First-principles data

Q: What does r2SCAN on r2SCAN+rVV10 geometries give for a surface N atom (bonded to H and 3 Al; level with the adsorbate-free surface's top heavy atom) beside reacted EtSH (split into C2H5S (on Al) and H (on N)) on bare AlN (101̄0) substrate (coverage 1.08 per nm²) (remark: other products may be lower)?
A: The Bader charge of N (ground state) is -2.03 e and the Bader charge of N (with the core hole, counting its charge) is -1.60 e.

Task: estimate the PBE0-D3(BJ) on r2SCAN+rVV10 geometries result for one H2 molecule in MgSiO₃ (amorphous) (at one cell's bottleneck, in a ring of 2 Mg, 2 Si and 4 O atoms, centred 1.8 Å from the nearest atom of the undisturbed glass, closest contact H to Mg 1.86 Å) (remark: not checked against measurements; a learned potential made the glass; a lower path may be missing).
Answer: barrier to permeation (highest point of the easiest path through the glass, relative to the free gas) 1.36 eV and barrier to diffusion (highest point of the easiest path through the glass, relative to the lowest site) 1.53 eV

Q: What does r2SCAN+rVV10 give for Mo(C₆H₆)₂ on W(110) precovered with 0.5 ML O in threefold hollow sites, (2×1) cell (coverage 0.88 per nm², intact)?
A: The net Bader charge on the adsorbate is 0.46 e, the work function change on adsorption is -2.13 eV and the magnitude of the adsorbate's Hirshfeld spin moment is 0.51 μB.

In the lab, Si (Fd-3m) shows a defect level below the conduction band of 0.35 eV (for Tc, donor).
Task: estimate the r2SCAN result for a substitutional technetium atom (Tc_{Si}) in Si (in its lowest form at each charge) (remark: one charge would lose its carrier to a band).
Answer: transition level above valence band (+1/0) -0.15 eV, pressure coefficient of the transition level's height above the valence band (+1/0) -12 meV/GPa and pressure coefficient of the transition level's depth below the conduction band (+1/0) -5 meV/GPa